Computed values

| Crystal | Symmetry | Case | Functional | Remark | Result |
|---|---|---|---|---|---|
| S in place of one Mo atom 4.6 Å below the Si-terminated hexagonal MoSi2(10-11) surface | - | S relaxes off the site | RPBE on rescaled rev-vdW-DF2 geometries | the same calculation in rev-vdW-DF2 missed its lab check on pure metals | substitution energy of S for Mo (S referenced to gas-phase H2S minus H2, Mo to solid Mo) 4.39 eV |
| bare GaN(10-10) | - | surface N atom (bonded to 3 Ga, and to Si of the adsorbate; 0.1 Å above the adsorbate-free surface's top heavy atom) beside reacted SiH3(NiPr2) (split into C6H16NSi (on Ga and N) and H (on Ga)), coverage 1.01 per nm² | HSE06 ΔSCF on r2SCAN+rVV10 geometries | its lab check passed, but had no case like this; other products may be lower | N 1s core-level binding energy (CLBE, from the surface's pre-adsorption vacuum level, aligned to one measured peak) 402.37 eV; N 1s binding energy shift relative to the substrate peak 0.58 eV |
| interstitial F atom beneath the Mo(111) surface | - | 1.9 F atoms/nm², most stable site 2.15 to 4.3 Å deep | rev-vdW-DF2 | this method missed its lab check on pure metals | energy of absorption per F atom from HF gas, releasing ½ H2 gas (negative for exothermic uptake) 3.78 eV; ΔE relative to on-surface F 5.32 eV |
| gas-phase ligand exchange Ni(CH2CHCH2)Cp + Al(C2H5)3 → Ni(C2H5)Cp + Al(CH2CHCH2)(C2H5)2 | - | - | ωB97X-D3(BJ) | - | Ni-C distance (new bond, first product) 1.87 Å; Mayer bond index for the Ni-C bond formed in the first product 0.89; Hirshfeld atomic charge of nickel in product 1 0.09 e; Al-C distance (new bond, second product) 2.00 Å; MBO(Al–C) for the new bond in the second product 1.52; Hirshfeld (stockholder) charge on the second product's Al atom 0.48 e |
| a Si dangling bond (backed by three O) with added S near the interface of SiO2 on Si0.75Ge0.25(001) strained to Si | - | 3.6 Å into the amorphous SiO2 from interface 2 | HSE06 | one site in one model | total spin magnetic moment (q = 0) 1 μB; S–Si bond length, the shortest bond of the S atom, in charge state 0 2.113 Å; partial charge of the sulfur atom from intrinsic atomic orbitals, charge state 0 -0.22 e; Hirshfeld spin on the main spin-bearing atom, S, q = 0 0.87 μB |
| HCOOH on PF3/Ru(0001) at a precoverage of 2.9 PF3/nm² | - | 1.02 nm² cell | rev-vdW-DF2 | - | shortest adsorbate-to-substrate O–Ru bond distance 2.16 Å; maximum O–C bond distance in the adsorbate 1.30 Å; C–H bond length in the adsorbate 1.10 Å; O–H bond length in the adsorbate 1.02 Å |
| Zn5 cluster on Ta(110) | - | unreacted with the surface | RPBE | the same calculation in r2SCAN+rVV10 missed its lab check | heaped or upright minus flat-lying energy difference 0.42 eV |
| substitutional H replacing one Ti atom at a depth of 0.2 Å beneath the TiN(100) surface | - | H sits at the side of the vacancy, whose formation is included | RPBE on rescaled rev-vdW-DF2 geometries | the same calculation in rev-vdW-DF2 missed its lab check on pure metals | energy to substitute H for Ti, with H from ½ H2(g) and Ti returned to Ti(s) 3.12 eV |
| capacitor stack at 0 V (film: wurtzite Zn0.67Mg0.33O (0001), both electrodes: W-terminated WN (0001)) | - | 8 cation planes thick, ordered alloy with zigzag chains of the rarer cation, NiAs-type WN strained to fit the film, single domain, planes counted from the interface that the polarization points away from | r2SCAN+rVV10 | not checked against measurements; an interface reacted | out-of-plane polar cation–anion displacement in cation layer 7 0.55 Å; out-of-plane polar cation–anion displacement in cation layer 8 0.36 Å |
| diamond cubic Si | Fd-3m, #227 | substitutional tungsten impurity (W_Si), charge -1, spin 1/2, about D2d symmetry, nucleus: Si with 4 Si at 2.35 to 2.36 Å, 3.87 Å from the atom with the most spin, mean of 4 alike | DD-PBE0 on HSE06 geometries | the isotropic part lacks core polarization | ²⁹Si isotropic hyperfine coupling constant -44.6 MHz; anisotropic ²⁹Si hyperfine constant b (A∥ = a + 2b) -2.29 MHz |
| 4H-SiC | - | tantalum at an interstitial site (Ta_i), 4H polytype, charge +2, spin 1/2, about Cs symmetry, nucleus: C with 4 Si at 1.77 to 1.90 Å, 4.09 Å from the atom with the most spin, mean of 2 alike | HSE06 | - | smallest-magnitude principal component of the carbon-13 HFC tensor 9.36 MHz; intermediate-magnitude principal value of the ¹³C hyperfine tensor 9.39 MHz; ¹³C hyperfine principal value Azz (largest in magnitude) 13.5 MHz; part of the ¹³C hyperfine constant a_iso due to core-electron spin polarization -1.05 MHz |
| clean (0001) face of beta-Si3N4 | - | etch step SF4(g) → 3 F (each on 1 Si) + SF (on 1 N), with the surface's Si-N parted, and Si-N and Si-N formed (SF4 breaking its S-F bond), 1.50 nm² cell | rev-vdW-DF2//r2SCAN+rVV10 | not checked against measurements; the surface is metastable, as it has a lower form | ΔE (separated reactants → product) -7.84 eV |
| a-InGaZnO4 obtained at a quenching rate of 3 K ps⁻¹ | - | nearest metal to an H on metal at an O vacancy holding one H (charge +1) | HSE06 on r2SCAN geometries | such values missed their lab check; a learned potential made the glass; some sites include a lasting rearrangement of the glass | max abs(C_Q) of ⁷¹Ga for 10 sites with Ga as that atom 22.9 MHz; 1σ site-to-site scatter of the unsigned ⁷¹Ga quadrupole coupling C_Q (e²qQ/h) for 10 sites where the atom in question is Ga 3.9 MHz |
| single-silanol-terminated (101) surface of α-cristobalite SiO2 with a hydroxyl density of 4.9 nm⁻² | - | etch step (*NH)SiF(CH3)2 + HF(g) + H2O(g) → *NH2 + H2O(g) + SiF2(CH3)2(g) (HF breaking the last Si-N back bond, with H2O as the proton's relay), 1.63 nm² cell | transition-state theory on RPBE//r2SCAN+rVV10 | r2SCAN+rVV10 missed its lab check on barriers; a higher saddle may lie on the way | log10 of the rate constant in s⁻¹ for reaction from the adsorbed state at 25 °C -5.2; log10 of the rate constant in s⁻¹ for reaction from the adsorbed state at 250 °C 2.3; log10 of the rate constant in s⁻¹ for reaction from the adsorbed state at 600 °C 6.2 |
| wurtzite ZnO | - | complex formed by a substitutional silver impurity at the zinc site and a substitutional lithium impurity at the zinc site (Ag_Zn–Li_Zn), in its lowest form at each charge | HSE06 | not checked against measurements | formation energy change ΔE_form at the VBM for defect charge -1 and a -1.5% hydrostatic change in cell volume 31 meV; formation energy change ΔE_form at the VBM for defect charge -1 and a +1.5% hydrostatic change in cell volume -42 meV; strain-induced shift in formation energy under -2% in-plane biaxial strain on (001), q = -1, EF = E_VBM -30 meV; change in defect formation energy at -1% strain under uniaxial stress along [100] for charge state -1, most favorable orientation, Fermi level at the VBM -19 meV; change in defect formation energy at +1% strain under uniaxial stress along [100] for charge state -1, most favorable orientation, Fermi level at the VBM -24 meV |
| gas-phase dissociative ionization e⁻ + Fe(CO)4(NMe3) → Fe(CO)3(NMe3) + CO⁺ + 2 e⁻ | - | - | PBE0-D3(BJ)//ωB97X-D3(BJ) | not checked against measurements; the double hybrid and the other functionals disagree | thermochemical threshold Eth(0 K) 15.05 eV |
| zincblende Si0.5Ge0.5 | - | substitutional mercury impurity at the silicon site (Hg_Si), an ordered alloy, charge 0, spin 1, about C3v symmetry, nucleus: Si with 4 Ge at 2.37 to 2.40 Å, 4.78 Å from the atom with the most spin, mean of 3 alike | r2SCAN on HSE06 geometries | the ground state is unsure | Voronoi spin population of the atom 0.017 electrons |
| vapor-phase CH3OH addition to OsO4 producing OsO3(CH3O)(OH) | - | - | r2SCAN-D4//ωB97X-D3(BJ) | not checked against measurements | activation enthalpy at 298 K relative to the separated reactants on the singlet surface 77.1 kJ mol⁻¹ |
| dissociation of adsorbed Si3H8 into adsorbed SiH3SiHSiH3 and H on the F-covered, Si-terminated NbSi2(10-12) surface (16.3 F nm⁻²) | - | 1.53 nm² cell | RPBE//rev-vdW-DF2 | the layer has a lower arrangement that the search missed; the surface itself rearranges; counts from the reactant's rearranged layer; may include a further rebuilding of the surface; it binds differently on the clean surface | difference in gas-referenced transition-state energy between the covered and clean surfaces (covered − clean) 1.78 eV |
| bare AlN(10-10) surface | - | Zr atom (in C9H17N2Zr; bonded to 2 N and 5 C, and to 2 N and Al of the surface) of reacted ZrCp(NMe2)3 (split into C9H17N2Zr (on Al and N) and C2H6N (on Al)), coverage 0.59 per nm² | r2SCAN+rVV10 | other products may be lower | minimum Zr–N bond length 2.35 Å; length of the longest zirconium–nitrogen bond 2.36 Å; minimum Zr–C bond length 2.50 Å; length of the longest zirconium–carbon bond 2.59 Å; closest Zr–N contact distance to the surface 2.28 Å; max. Zr-N bond length (adsorbate-substrate) 2.30 Å |
| bare anatase TiO2(101) | - | ordered monolayer of the carboxylic acid C13H23F3O2 (R-COOH → RCOO* + H*, R = 12,12,12-trifluorododecyl, H* on a surface anion), 3.88 molecules per nm², 3 per cell | r2SCAN+rVV10 on rev-vdW-DF2 geometries | this kind of calculation missed its lab check; such changes were mostly too negative; protons moved, so the layer isn't quite the equation's product | surface-dipole contribution to the work function change on coating (vacuum-level step, no band bending) -0.28 eV |
| zincblende BN | - | substitutional manganese impurity at the boron site (Mn_B), charge +2, spin 1, about Td symmetry, nucleus: B with 4 N at 1.55 to 1.56 Å, 5.13 Å from the atom with the most spin, mean of 12 alike | r2SCAN on HSE06 geometries | in a test radical the isotropic part was over 25% off the all-electron value | ¹¹B Fermi contact term A_iso 0.37 MHz; ¹¹B anisotropic hyperfine constant b (A∥ = a + 2b) 0.14 MHz |
| tantalum nitride TaN | P-62m, #189 | substitutional osmium impurity at the nitrogen site (Os_N) | RPBE on r2SCAN geometries | not checked against measurements; may not be converged with the cell's size | defect formation energy of dissolved Os, chemical potentials set by bulk Os and N2 7.80 eV |
| gaseous InFCl | - | name: chlorofluoroindium | binary-encounter-Bethe (BEB) theory on G0W0 levels//ωB97X-D3(BJ) | this method missed its lab check | σ_max (total electron-impact ionization) 8.68 Å² |